When a surface W atom (bonded to 10 W, and to Cl of the adsorbate; 0.1 Å above the adsorbate-free surface's top heavy atom; one of 2 alike) beside intact adsorbed Si(nPr)Cl3 on clean (110) surface of tungsten (surface coverage 0.88 nm⁻²) is calculated with r²SCAN+rVV10 (remark: at best metastable, as a reacted form is lower), the W-W bond length (min) is 2.72 Å, the largest bond length d(W–W) is 3.17 Å and the tungsten–chlorine bond distance to the adsorbate is 2.75 Å.